Calculated properties

Formula	Symmetry	System	Method	Remark	Result
PdNi7	#123	-	DFT-PBEsol	-	DOS within ~0.4 eV of EF 1.507 states/eV per atom; spin polarization near the Fermi level -63.73 %; largest atomic spin magnetic moment 0.692 μ_B
TiNbAu	#129	neutral Au_{Nb}, relative to the pure elements, supercell of 24 atoms	PET-OMat-S (machine-learned potential)	-	formation energy -0.30 eV
ZrPd3(100)	#139	7.9 Å thick film	DFT (LDA)	doubtful: it includes the strain energy of another functional's geometry	γ_surf 2.29 J m-2
Ca4Mg5Sc	#123	-	MACE-MPA-0 (machine-learned potential)	-	lowest zone-center optical phonon frequency (negative if imaginary) 60.19 cm^-1
Mg2Y3Au2AgIn	#8	Cu_{Au}, substituted fraction x = 1/6	DFT-HSE06	-	DOS within ~0.4 eV of EF 0.553 states/eV per atom
Ba2ScSnO6	#225	-	DFT-r2SCAN	-	DOS within ~0.4 eV of EF 0.712 states/eV per atom
V2Ru3Ir3	P-6m2	-	DFT-r2SCAN	-	a-axis length 5.414 angstrom; unit cell dimension c 4.285 angstrom
Cd4ZnS5	-	slab cut parallel to the (010) plane, roughly 10 Å in thickness, a {110} face of the cubic parent, outermost sulfur substituted with selenium	DFT (LDA)	-	electron affinity χ 4.55 eV
TaW2Ga4	#12	-	DFT-r2SCAN	-	computed band gap 0.00 eV
EuPdGe3	I4mm	(100) surface, 8.9 Å film	DFT-PBEsol	-	total magnetic moment per atom 1.36 Bohr magnetons per atom
MnCu2Ga	#123	-	optPBE-vdW	-	DOS within ~0.4 eV of EF 0.474 states/eV per atom; largest atomic spin magnetic moment 2.972 μ_B
Sc2IrCo(110)	#225	4.4 Å thick film	PET-OMat-S (machine-learned potential)	-	γ_surf 1.57 J m-2
FrPbCO3F	#187	-	DFT-r2SCAN	-	computed widest band gap in the vicinity of the Fermi level 3.874 eV; computed energy separation between the highest filled and lowest empty states 3.874 eV
KBC4N4	I41/a	neutral C vacancy, 40-atom cell	DFT (LDA)	-	total magnetic moment per cell 2 μ_B; largest atomic spin magnetic moment 1.941 μ_B
AlSnS2(11-20)	#166	8.6 Å thick film	DFT-HSE06	doubtful: it includes the strain energy of another functional's geometry	γ_surf 0.45 J m-2
PdN2O6	-	neutral N vacancy in a sheet, 36-atom cell	DFT-HSE06	-	thickness t measured between outermost atomic centres 4.417 angstrom; average nearest-neighbor outward relaxation at the defect site -0.372 angstrom; max. displacement of host atoms 1.183 angstrom
Sc3CuAl2	-	slab cut parallel to the (101) plane, roughly 12 Å in thickness, a {310} face of the cubic parent, outermost aluminum substituted with magnesium	DFT-r2SCAN	-	DOS within ~0.2 eV of EF 0.788 states/eV per atom
BaScSn(100)	#129	5.0 Å thick film	DFT-r2SCAN	-	computed band gap 0.00 eV
Sc3Au2Cu(110)	#123	11.7 Å thick film	DFT-HSE06	doubtful: it includes the strain energy of another functional's geometry	γ_surf 1.28 J m-2
W2Si3Ge	#38	-	PET-OMAD-S (machine-learned potential)	doubtful: the cell and its end members may not have kept one structure	formation energy referenced to the Cmcm phases of WSi2 and WGe2 23.03 meV per atom
PdTi2Ge2	#127	-	DFT-r2SCAN	-	formation enthalpy -0.64 eV per atom
Sr3Fe2GaO9	#164	-	DFT-HSE06	-	DOS within ~0.4 eV of EF 0.096 states/eV per atom; spin polarization near the Fermi level 95.26 %; largest atomic spin magnetic moment 3.326 μ_B
Mn6B2Si	#71	neutral V_{Si} (12-fold site), 36 atoms/cell	DFT-PBEsol	doubtful	DOS within ~0.4 eV of EF 0.961 states/eV per atom; spin polarization near the Fermi level -2.56 %; total magnetic moment per cell 0.428 μ_B; largest atomic spin magnetic moment 1.219 μ_B
In4GaP5	#82	-	DFT-r2SCAN	-	hole effective mass (harmonic mean over directions) 0.181 mₑ
FeCo3Ga2(101)	#123	8.1 Å thick film	DFT-PBEsol	-	DOS within ~0.2 eV of EF 0.650 states/eV per atom; spin polarization near the Fermi level -26.27 %; largest atomic spin magnetic moment 2.775 μ_B
YSc2ZrSb2	I4mm	(100) surface, 4.2 Å film	DFT-HSE06	-	DOS within ~0.2 eV of EF 1.209 states/eV per atom
BaSrRu2Te2O12	#5	-	DFT-HSE06	-	mass density 5.477 g/cc; ⟨dNN⟩ 2.012 angstrom; a-axis length 12.32 angstrom; lattice constant b 9.073 angstrom; unit cell dimension c 5.237 angstrom; β angle of the conventional unit cell 115.1 °
RbNbI4Cl2	#2	-	DFT-PBEsol	-	mean nearest-neighbour distance of I 2.755 angstrom
Cs2GeSe3	#12	As_{Se} (site 1 of 3), substituted fraction x = 1/18	DFT-HSE06	-	computed widest band gap in the vicinity of the Fermi level 1.565 eV; computed energy separation between the highest filled and lowest empty states 1.565 eV; total magnetic moment per cell 1 μ_B; largest atomic spin magnetic moment 0.435 μ_B
K6AsBi	#187	-	DFT-r2SCAN	-	formation enthalpy -0.48 eV per atom
Mn2FeCo(100)	#119	5.2 Å thick film	MEAM (force field)	-	γ_surf 1.92 J m-2
MgZnSSe(11-20)	#160	8.0 Å thick film	PET-OMAD-S+D3(BJ) (machine-learned potential)	-	γ_surf 0.74 J m-2